Computed values

formula  symmetry  system  method  superconducting temperature by anisotropic Eliashberg theory in r2SCAN, with any correction for spin-orbit coupling [K]
Ru$_{3}$CoB$_{6}$  P3m1, #156  spin-orbit: if heavy  anisotropic Eliashberg theory in r2SCAN  0.1